[PET-OMat-S (machine-learned potential)] In2Ga3NAs4 [#160], biaxially strained by +1% in the (0001) plane: strain energy = 1.926 meV/atom, mean in-plane stress σ_∥ (positive = tensile) = 1.285 GPa
[DFT-PBEsol] AlSb (aluminum antimonide) [#216], -3% [111] uniaxial strain: strain energy = 7.542 meV/atom, axial stress under uniaxial loading (tensile positive) = -2.695 GPa
[DFT-PBEsol] LuInSe2 [#160], biaxially strained by -0.5% in the (0001) plane: strain energy = 0.325 meV/atom, mean in-plane stress σ_∥ (positive = tensile) = -0.398 GPa
[DFT-PBEsol] GaAlB2N4 [R3m], -1% biaxial strain in the (0001) plane: strain energy = 3.116 meV/atom, mean in-plane stress σ_∥ (positive = tensile) = -5.809 GPa
[MACE-MPA-0 (machine-learned potential)] La2NbAsO8 [I-4m2], +2% biaxial strain in the (100) plane: strain energy = 9.386 meV/atom, mean in-plane stress σ_∥ (positive = tensile) = 4.403 GPa
[PET-OMat-S+D3(BJ) (machine-learned potential)] ZrSn2S3Se3 [#156], biaxially strained by -1% in the (0001) plane: strain energy = 2.157 meV/atom, mean in-plane stress σ_∥ (positive = tensile) = -1.487 GPa
[PET-OMAD-S (machine-learned potential)] ZnZrF6 (zinc hexafluorozirconate) [#148], +1.6% [0001] uniaxial strain: strain energy = 0.896 meV/atom, axial stress under uniaxial loading (tensile positive) = 0.711 GPa
[DFT-PBEsol] LiNbO2 [P63/mmc], +3% uniaxial strain along [11-20]: strain energy = 9.799 meV/atom, axial stress under uniaxial loading (tensile positive) = 11.26 GPa
[rVV10] Li2MgBr4 [#65], sheared by +0.75% between the [100] and [001] axes: strain energy = 0.044 meV/atom, shear stress σ_s = 0.080 GPa
[MACE-MPA-0 (machine-learned potential)] Zn2SnSiN4 [#82], +2% (001) biaxial strain, out-of-plane dimension fixed: strain energy = 9.499 meV/atom, mean in-plane stress σ_∥ (positive = tensile) = 5.995 GPa
[MEAM (force field)] fluorite-type platinum dialuminide [#225], sheared by +3.38% between the [001] and [110] axes: strain energy = 6.073 meV/atom, shear stress σ_s = 3.259 GPa
[DFT-PBEsol] indium vanadate-V, biaxially strained by +3% in the (001) plane: strain energy = 15.21 meV/atom, mean in-plane stress σ_∥ (positive = tensile) = 6.994 GPa
[DFT-r2SCAN] OsSi4P4 [#1], +3% [010] uniaxial strain: strain energy = 10.53 meV/atom, axial stress under uniaxial loading (tensile positive) = 6.614 GPa
[PET-MAD-S 1.6 (machine-learned potential)] A15 V3Sn, -0.5% [110] uniaxial strain: strain energy = 0.170 meV/atom, axial stress under uniaxial loading (tensile positive) = -0.681 GPa
[DFT-PBEsol] CsLi2BiBr6 [#148], +1% (10-10) biaxial strain, out-of-plane dimension fixed: strain energy = 0.628 meV/atom, mean in-plane stress σ_∥ (positive = tensile) = 0.274 GPa
[DFT-r2SCAN] chalcopyrite silver aluminum sulfide, biaxially strained by +2.4% in the (001) plane: strain energy = 4.463 meV/atom, mean in-plane stress σ_∥ (positive = tensile) = 1.403 GPa